DFT results

We ran r2SCAN meta-GGA on tetragonal CGe₂Si₅ in I4̄2m (+0.75% shear strain between [110] and [001]) and found that its strain-induced change in total energy is 0.306 meV/atom and its shear component of the stress tensor is 0.739 GPa.
When L12 Pt3Ag in Pm-3m (+1.6% uniaxial strain along [001]) is calculated with HSE06 hybrid DFT (remark: without LO-TO splitting), the top zone-centre optical mode is 202 cm-1.